* TaNb2Si5Ge (P1): r2SCAN mass per unit volume 7.243 g/cm^3, mean nearest-neighbor separation 2.571 Å, a 4.817 Å, cell length b 4.823 Å, lattice constant c 6.605 Å, avg. distance from Ge to its 10 NNs 2.721 Å
* monoclinic AsSb4P (Cm, No. 8): r2SCAN+D3(BJ) mass per unit volume 5.704 g/cm^3, mean nearest-neighbor separation 2.646 Å, a 11.61 Å, cell length b 3.982 Å, lattice constant c 8.433 Å, lattice parameter β (conventional cell) 117.7 deg
* monoclinic SrPb2I2Br4 (Pm, No. 6): rVV10 mass per unit volume 5.166 g/cm^3, mean nearest-neighbor separation 3.121 Å, a 7.903 Å, cell length b 4.565 Å, lattice constant c 19.35 Å, lattice parameter β (conventional cell) 97.89 deg
* cubic Po2SO3 (Pn-3m, No. 224): r2SCAN mass per unit volume 8.381 g/cm^3, mean nearest-neighbor separation 2.521 Å, a 5.822 Å, avg. distance from O to its 4 NNs 2.521 Å, avg. distance from S to its 4 NNs 2.521 Å
* monoclinic NiPtBi3 (P21/m, No. 11): r2SCAN mass per unit volume 12.44 g/cm^3, mean nearest-neighbor separation 2.740 Å, a 7.577 Å, cell length b 4.087 Å, lattice constant c 7.634 Å, lattice parameter β (conventional cell) 96.08 deg
* Ti6V6Mn2Cu (Fmmm): r2SCAN mass per unit volume 6.030 g/cm^3, mean nearest-neighbor separation 2.532 Å, a 4.309 Å, cell length b 12.87 Å, lattice constant c 15.22 Å, avg. distance from Mn to its 8 NNs 2.590 Å
* Mn2Fe2Pd5PtNi6 (Fmmm): PBEsol mass per unit volume 10.78 g/cm^3, mean nearest-neighbor separation 2.546 Å, a 7.295 Å, cell length b 7.391 Å, lattice constant c 14.87 Å, avg. distance from Pt to its 12 NNs 2.657 Å
* Mg2Cd2Hg4Te3Se5 (I4mm): r2SCAN mass per unit volume 7.718 g/cm^3, mean nearest-neighbor separation 2.849 Å, a 5.798 Å, lattice constant c 23.72 Å, avg. distance from Te to its 6 NNs 2.932 Å, avg. distance from Se to its 6 NNs 2.918 Å
* monoclinic Ta5TiWCo5 (Cm, No. 8): PBEsol (remark: not the ground state) mass per unit volume 13.88 g/cm^3, mean nearest-neighbor separation 2.603 Å, a 14.30 Å, cell length b 4.330 Å, lattice constant c 6.117 Å, lattice parameter β (conventional cell) 115.2 deg
* HfZrTaNbSn2 (C2): r2SCAN mass per unit volume 10.28 g/cm^3, mean nearest-neighbor separation 2.893 Å, avg. distance from Nb to its 8 NNs 2.904 Å, avg. distance from Ta to its 8 NNs 2.897 Å
* trigonal CsRb3KNaAs2 (P3m1, No. 156): HSE06 mass per unit volume 3.133 g/cm^3, mean nearest-neighbor separation 3.496 Å, a 5.710 Å, lattice constant c 11.28 Å, avg. distance from Rb to its 11 NNs 3.775 Å, avg. distance from Cs to its 11 NNs 3.823 Å
* monoclinic CoNi4Cu2 (C2/m, No. 12): PBEsol mass per unit volume 9.396 g/cm^3, mean nearest-neighbor separation 2.439 Å, a 10.73 Å, cell length b 2.467 Å, lattice constant c 6.055 Å, lattice parameter β (conventional cell) 111.9 deg
* tetragonal Nb2CoIrPb2 (P-4m2, No. 115): HSE06 mass per unit volume 12.28 g/cm^3, mean nearest-neighbor separation 2.619 Å, avg. distance from Ir to its 8 NNs 2.691 Å, avg. distance from Co to its 8 NNs 2.619 Å
* rhombohedral Ir4Bi4Te3S (R3, No. 146): HSE06 mass per unit volume 12.54 g/cm^3, mean nearest-neighbor separation 2.629 Å, a 9.066 Å, lattice constant c 11.27 Å, avg. distance from Te to its 4 NNs 2.694 Å, avg. distance from S to its 4 NNs 2.597 Å
* orthorhombic CaLaIr4AsP3 (Imm2, No. 44): r2SCAN mass per unit volume 10.18 g/cm^3, mean nearest-neighbor separation 2.522 Å, a 5.604 Å, cell length b 5.605 Å, lattice constant c 23.17 Å, avg. distance from P to its 4 NNs 2.348 Å
* Ba2SiGeN4 (I-4): HSE06 mass per unit volume 5.989 g/cm^3, mean nearest-neighbor separation 2.023 Å, avg. distance from Si to its 4 NNs 1.756 Å, avg. distance from Ge to its 4 NNs 1.864 Å
* monoclinic In2AlGaO6 (Cm, No. 8): r2SCAN+D3(BJ) mass per unit volume 5.733 g/cm^3, mean nearest-neighbor separation 1.878 Å, a 14.75 Å, cell length b 3.238 Å, lattice constant c 5.123 Å, lattice parameter β (conventional cell) 91.17 deg
* orthorhombic LaYbSe2S (Cmc21, No. 36): r2SCAN mass per unit volume 6.446 g/cm^3, lattice constant c 10.03 Å
* orthorhombic Pt4Se3SO16 (Imm2, No. 44): HSE06 mass per unit volume 7.604 g/cm^3, mean nearest-neighbor separation 1.817 Å, a 6.495 Å, cell length b 12.66 Å, lattice constant c 6.933 Å, avg. distance from Se to its 2 NNs 1.680 Å
* HfTi3Zr8N4 (C2/m): r2SCAN mass per unit volume 6.675 g/cm^3, mean nearest-neighbor separation 2.160 Å, a 10.83 Å, cell length b 9.940 Å, lattice constant c 5.331 Å, lattice parameter β (conventional cell) 106.1 deg
* Sn2SiTeSe2S (Cm): HSE06 mass per unit volume 4.279 g/cm^3, mean nearest-neighbor separation 2.383 Å, a 10.07 Å, cell length b 7.902 Å, lattice constant c 6.464 Å, lattice parameter β (conventional cell) 118.4 deg
* monoclinic In8Si3GeO4 (C2, No. 5): r2SCAN mass per unit volume 5.526 g/cm^3, mean nearest-neighbor separation 2.338 Å, a 7.714 Å, cell length b 11.51 Å, lattice constant c 7.713 Å, lattice parameter β (conventional cell) 90.01 deg
* rhombohedral Be4SeO7 (R3, No. 146): HSE06 mass per unit volume 3.711 g/cm^3, mean nearest-neighbor separation 1.582 Å, a 6.509 Å, lattice constant c 8.306 Å, avg. NN distance (O) 1.502 Å, avg. NN distance (Se) 1.866 Å
* cubic Cu2Sn3Pb (Pn-3m, No. 224): r2SCAN mass per unit volume 8.356 g/cm^3, mean nearest-neighbor separation 2.814 Å, a 6.498 Å, avg. distance from Sn to its 4 NNs 2.814 Å, avg. distance from Pb to its 4 NNs 2.814 Å